Calculated properties

Ba4CuZn in P4/mmm by HSE06 -> volume 43.5 Å³/atom
Sc3RhIn3Si2 in P-62m by GGA-PBEsol -> volume 18.9 Å³/atom
IrPt2Sn in P4/mmm by r2SCAN+rVV10 -> volume 15.8 Å³/atom
Ca2PdAuP2 in P-6m2 by vdW-DF-cx -> volume 20.0 Å³/atom
ScBr3 (scandium(III) bromide) in Pm-3m by LDA -> volume 34.3 Å³/atom
ordered Sn1.5Si0.5Pb3 in R3m by r²SCAN -> volume 37.6 Å³/atom
RbKNa4H6 in C2/m by MACE-MPA-0 (machine-learned potential) -> volume 17.8 Å³/atom
ordered TiPtS1.5Se2.5 in Pm, [001] axis strained uniaxially by +1.5% by rVV10 -> volume 21.7 Å³/atom
KNaHgTe2 in I-4m2 by r²SCAN -> volume 33.6 Å³/atom
Y2Rh6BC in Fm-3m by MACE-MPA-0 (machine-learned potential) -> volume 14.7 Å³/atom
CsCuCl2 in P4/nmm by rev-vdW-DF2 -> volume 27.5 Å³/atom
InB3N4 in P-43m, -1% biaxial strain in the (111) plane by r²SCAN -> volume 8.0 Å³/atom
KNa2PO4 in I-42m by PET-OMAD-S (machine-learned potential) -> volume 14.0 Å³/atom
Pb3SSe2 in C2/c by PET-OMAD-S (machine-learned potential) -> volume 27.5 Å³/atom
YHf2 in R-3m by HSE06 -> volume 25.8 Å³/atom
Ra3Sr2CaSe3Te3 in Cm by PET-MAD-S 1.6 (machine-learned potential) -> volume 37.8 Å³/atom